DFT results

We ran optB88-vdW//rev-vdW-DF2 on CH₃NH₂(ads) → CH₂NH₂(ads) + H(ads) on Ti₅Si₃(0001) with mixed Si/Ti termination (remark: not checked against measurements; the program warned about an electronic state) and found that its Δ_rE for separately adsorbed species is -1.69 eV.